Calculated properties

A (1 1 0) slab of Pd<sub>2</sub>ZrMg (Fm-3m, no. 225) (d<sub>slab</sub> = 6.9 Å) was studied in r²SCAN, where its E<sub>surf</sub> equals 1.4 J m-2.